DFT results

glassy InGaZnO₄, O atom (bonded to 1 In, 1 Ga and 1 Zn; 3.51 Å from the defect) at an O vacancy (charge 0; the missing O was bonded to 1 In and 3 Zn; nearest metals In at 1.5 Å, Zn at 2.0 Å, Zn at 2.1 Å, Zn at 2.2 Å and Ga at 3.9 Å); r²SCAN (remark: not checked against measurements; a learned potential made the glass; with the core hole its sign may differ); initial-state oxygen 1s core-electron binding energy minus its mean value in the film without defects -0.10 eV; initial-state ΔBE(O 1s) vs. the same atom without the defect 0.08 eV